With transition-state theory on rev-vdW-DF2//r2SCAN+rVV10, we obtain for the reaction [C4H9S]* + MoO2Cl2 → Cl* + [C4H9S]MoO2Cl at a full inhibitor layer of butanethiol (bound by BuSH → C4H9S* + ½ H2; 5.7 per nm²), less one molecule per cell, on bare Ir(111) (1.59 nm² cell, gas at 10 Pa) (remark: not checked against measurements; from a constrained structure, not a true saddle; the adsorbed precursor is ionized, so this holds only at about one per cell; the products lie above the transition state; the top may be a constrained point on the way into the layer; with estimated vibrations) a decadic logarithm of the rate coefficient in s⁻¹ for reaction out of the adsorbed state at 400 °C of 7.7. With rev-vdW-DF2//r2SCAN+rVV10, we obtain for the reaction RuCp2 → Ru(C5H5)* + C5H5* (RuCp2 = bis(cyclopentadienyl)ruthenium) on bare Co(0001) surface (cell footprint 0.84 nm²) (remark: not checked against measurements) a reaction energy to the adsorbed products, relative to the separated reactants of -1.88 eV. With optB88-vdW//r2SCAN+rVV10, we obtain for the reaction [C6H6N]* + Ru(EtCp)2 → EtCp* + [C6H6N]Ru(EtCp) (Ru(EtCp)2 = bis(ethylcyclopentadienyl)ruthenium) at a full inhibitor layer of aniline (bound by aniline + OH* → C6H6N* + H2O; 4.6 per nm²), less one molecule per cell, on hydroxylated monoclinic HfO2(-111) surface with 2.3 terminal and 2.3 bridging OH groups per nm² (cell footprint 1.31 nm²) (remark: not checked against measurements; from a constrained structure, not a true saddle) a saddle-point energy relative to the isolated reactants of 5.55 eV and a transition-state energy relative to the adsorbed state of 6.58 eV. With transition-state theory on optB88-vdW//r2SCAN+rVV10, we obtain for MoO2Cl2 adsorbed on a full inhibitor layer of (dimethylamino)trimethylsilane (bound by SiMe3(NMe2) → SiC3H9* + C2H6N*; 1.1 per nm²) on (110)-oriented Mo with a (2×1) superstructure of O in threefold hollows (one O per two surface Mo atoms) (1.82 nm² surface unit cell, gas-phase pressure of 10 Pa) (remark: not checked against measurements; the inhibitors move aside, over an unknown barrier; with estimated vibrations) a log10 θ_eq of the intact molecule at 400 °C, neglecting reactions of 0.0. Calculations on the reaction [C2H5O]* + MoCl5 → Cl* + [C2H5O]MoCl4 at a full inhibitor layer of ethanol (bound by EtOH + OH* → C2H5O* + H2O; 3.4 per nm²) on amorphous WO3 with 4.1 OH per nm² (a model of tungsten's native oxide) (1.46 nm² cell) with optB88-vdW//r2SCAN+rVV10 (remark: not checked against measurements; a higher saddle may lie on the way; an unconfirmed saddle; one patch of a glass that a learned potential made) yield a saddle-point energy relative to the isolated reactants of 0.64 eV and a transition-state energy relative to the adsorbed state of 1.78 eV. Calculations on HfCl4 adsorbed on a full inhibitor layer of pyridine (bound by pyridine → C5H4N* + H*; 3.8 per nm²), less one molecule per cell, on pristine C54-TiSi2(001) (1.57 nm² surface unit cell, gas-phase pressure of 10 Pa) with transition-state theory on optB88-vdW//r2SCAN+rVV10 (remark: not checked against measurements; the slab has a lower form; with estimated vibrations) yield a log10 θ_eq of the intact molecule at 250 °C, neglecting reactions of 0.0. Calculations on (1-ethyl-1,4-cyclohexadiene)(ethylbenzene)ruthenium adsorbed on amorphous SiO2 with 4.1 × 10¹⁴ F atoms/cm² (cell footprint 1.45 nm²) with transition-state theory on r2SCAN+rVV10 (remark: not checked against measurements; crowded by its periodic images; one patch of a glass that a learned potential made; the slab has a lower form) yield an Arrhenius activation energy E_a,des for desorption of the intact molecule, T = 250 °C of 0.72 eV, a log10 A (s⁻¹), molecular desorption, 250 °C of 18.2, a log10 of the rate coefficient for molecular desorption in s⁻¹ at 150 °C of 9.6, a log10 of the rate coefficient for molecular desorption in s⁻¹ at 250 °C of 11.3, a log10 of the rate coefficient for molecular desorption in s⁻¹ at 350 °C of 12.3 and a log10 of the rate coefficient for molecular desorption in s⁻¹ at 450 °C of 13.1. With optB88-vdW//r2SCAN+rVV10, we obtain for tricarbonyl(trimethylenemethane)ruthenium adsorbed on a full inhibitor layer of butylphosphonic acid (bound by BuPO3H2 + OH* → PC4H10O3* + H2O; 3.4 per nm²), less one molecule per cell, on amorphous MoO3 with 4.1 OH per nm² (a model of molybdenum's native oxide) (1.46 nm² cell) (remark: not checked against measurements; a structure isn't fully relaxed; one patch of a glass that a learned potential made; the reference layer relaxed to a lower form) an adsorption energy of the intact molecule, negative when bound of -0.88 eV. Calculations on the reaction Ru(acac)3 → C15H20O6Ru* + H* (by C-H scission; Ru(acac)3 = tris(acetylacetonato)ruthenium) at a full inhibitor layer of acetic acid (bound by AcOH → C2H3O2* + ½ H2; 7.6 per nm²), less one molecule per cell, on bare Ru(0001) surface (1.57 nm² surface unit cell, gas-phase pressure of 10 Pa) with transition-state theory on rev-vdW-DF2//r2SCAN+rVV10 (remark: not checked against measurements; with estimated vibrations) yield an activation energy for reaction out of the adsorbed state from the Arrhenius equation at 250 °C of 1.20 eV, a decadic logarithm of the rate coefficient in s⁻¹ for reaction out of the adsorbed state at 250 °C of -2.5, a log10 of the reverse rate constant in s⁻¹ at 250 °C of 9.3 and a base-10 logarithm of the reactive sticking coefficient, 250 °C of -14.2. With transition-state theory on r2SCAN+rVV10, we obtain for HfCl4 adsorbed on a full inhibitor layer of pyridine (bound by pyridine → pyridine*; 1.9 per nm²) on disordered RuO2 layer on Ru(0001), with 3.8 OH per nm² (a model of ruthenium's native oxide) (1.57 nm² cell, gas at 10 Pa) (remark: not checked against measurements; one patch of a glass that a learned potential made; the reference layer relaxed to a lower form; with estimated vibrations) a log10 θ_eq of the intact molecule at 250 °C, neglecting reactions of 0.0. With rev-vdW-DF2//r2SCAN+rVV10, we obtain for the reaction Y(MeCp)3 → C18H20Y* + H* (by C-H scission, on the surface's metal atoms; Y(MeCp)3 = tris(methylcyclopentadienyl)yttrium) at a full inhibitor layer of butanethiol (bound by BuSH → C4H9S* + ½ H2; 5.6 per nm²) on bare (100) face of TiN (cell footprint 1.78 nm²) (remark: not checked against measurements; from a constrained structure, not a true saddle; the inhibitors move aside, over an unknown barrier; the reference layer relaxed to a lower form) a saddle-point energy relative to the isolated reactants of 5.16 eV and a transition-state destabilization by the inhibitor (positive if raised), inhibited minus uninhibited surface at their respective best sites of 4.90 eV. Calculations on the reaction HfCp(NMe2)3 → Hf(C5H5)(NMe2)2* + NMe2* (with further changes of bonds; HfCp(NMe2)3 = (cyclopentadienyl)tris(dimethylamido)hafnium) on amorphous InGaZnO4 surface bearing 6.9 OH groups per nm² (cell footprint 1.16 nm²) with ωB97M-V//r2SCAN+rVV10 (remark: r2SCAN+rVV10 missed its lab check on barriers; a lower path may exist; crowded by its periodic images; one patch of a glass that a learned potential made; the slab has a lower form) yield a transition-state energy relative to the adsorbed state of 1.48 eV and a saddle-point energy relative to the isolated reactants of -1.16 eV.